Simulation summary

[r2SCAN+rVV10] ordered Mg₀.₅Cd₀.₅S(1 0 2) (space group I4̄2d): surface energy = 0.68 J/m2
[r2SCAN+rVV10] ordered Sn₀.₂₅Ge₀.₇₅Se₂O₆(0 1 1) (space group P1̄): surface energy = 0.57 J/m2
[GGA-PBEsol] ZrZn₂Al(0 0 1) (space group P4/mmm): surface energy = 1.79 J/m2
[r2SCAN+rVV10] ordered W₀.₅Mo₀.₅SeS(0001) (space group P6̄m2): surface energy = 0.18 J/m2
[r²SCAN] Y₆Pd₁₆In₇(3 3 1) (space group Fm3̄m): surface energy = 1.26 J/m2
[r2SCAN+rVV10] Te2S (space group C2), (110) surface (remark: may be polar): surface energy = 0.29 J/m2
[r²SCAN] Zr₈Ru₂N₅(1 1 0) (space group P4/mmm): surface energy = 1.77 J/m2
[r2SCAN+U+rVV10] copper metasilicate(2 0 3̄) (space group C2/m): surface energy = 0.15 J/m2
[r²SCAN] BaNd₄Os₅Si₁₅(3 0 1) (space group I4) (remark: perhaps lowered by a distortion): surface energy = 1.51 J/m2
[r²SCAN] Ba₃O₂(O₂) (space group I4/mmm), (1 1 8)-oriented surface: surface energy = 0.56 J/m2
[r²SCAN] AgScCl₄(1 1 0) (space group Cmmm): surface energy = 0.15 J/m2
[r²SCAN] WMo₂Al₈(1 0 1̄) (space group C2/m): surface energy = 2.07 J/m2
[r²SCAN] ReAu₅Bi₆Sb₆(101̄1) (space group P3̄): surface energy = 0.45 J/m2
[r²SCAN] PbLa₈Ta₃O₂₁(1 1 1̄) (space group C2/m): surface energy = 0.95 J/m2
[r²SCAN] ZrNi4In (space group F-43m), (100) surface: surface energy = 1.92 J/m2
[r2SCAN+rVV10] CsSc3S4 (space group R-3m), (0001) surface: surface energy = 0.48 J/m2
[r²SCAN] half-Heusler ZrCoBi(1 1 0), NM calculation: surface energy = 1.58 J/m2
[r2SCAN+rVV10] Sr₄Cu₃Sb₄S₁₂(1 0 1) (space group P1): surface energy = 0.57 J/m2
[r2SCAN+rVV10] AgCu₂NbTe₄(0 0 1) (space group P4̄2m) (remark: may be polar): surface energy = 0.61 J/m2
[r²SCAN] SmPd₂Pb(112̄1) (space group P6₃/mmc): surface energy = 1.12 J/m2
[r²SCAN] AcSnGe(1 3 1) (space group Cmcm): surface energy = 0.66 J/m2
[r²SCAN] Lu₂GeO₅(0 0 1) (space group C2/c): surface energy = 1.20 J/m2
[r2SCAN+U] NiAlBO₄(1 1 1) (space group Pnma): surface energy = 1.68 J/m2
[r²SCAN] HfPdGe (space group F-43m), (111) surface: surface energy = 1.89 J/m2
[r²SCAN] CuBeAlSiPN₅(0 4 1) (space group C222₁) (remark: may be polar): surface energy = 2.33 J/m2
[r²SCAN] cubic double perovskite barium magnesium tungstate(1 1 1): surface energy = 1.25 J/m2
[r²SCAN] ThRuC2 (space group P41), (112) surface: surface energy = 1.49 J/m2
[r2SCAN+U+rVV10] TaMo₂O₈(0 1 0) (space group Cm): surface energy = 0.98 J/m2
[r²SCAN] Rh₃Ir(0001) (space group P6₃/mmc): surface energy = 2.25 J/m2
[r2SCAN+rVV10] Li2Ag8Pb5Mg5S20 (space group I-4), (120) surface: surface energy = 0.54 J/m2
[r2SCAN+U] nickel niobate(1 1 1) (space group P4₂/mnm): surface energy = 1.17 J/m2
[r²SCAN] Ca₄Ga₂PaTaO₁₂(0 1 1) (space group P1̄): surface energy = 1.18 J/m2